Within r2SCAN, an In atom (neighbours O at 2.05, 2.05, 2.06, 2.18 and 2.34 Å; nearest metal Ga at 3.10 Å; 2.48 Å from the defect) at an O vacancy holding one H (charge 0; as H on metal; the missing O was bonded to 2 In and 1 Ga; nearest metals Ga at 2.1 Å, Ga at 2.3 Å, In at 2.5 Å, In at 2.7 Å and In at 3.4 Å) in amorphous InGaZnO₄ (remark: not checked against measurements; a learned potential made the glass; it may ionize in a larger cell; this method's Ga and In couplings were 30 to 70% too small in two measured radicals; the isotropic part lacks core polarization; this form is never the stable one in HSE06) is found to have an isotropic hyperfine constant A_iso of ¹¹⁵In of 117 MHz, a principal value of A(¹¹⁵In) with the smallest magnitude of 115 MHz, a principal value of A(¹¹⁵In) with the second-largest magnitude of 115 MHz and a strongest principal hyperfine coupling to the indium-115 nucleus of 122 MHz.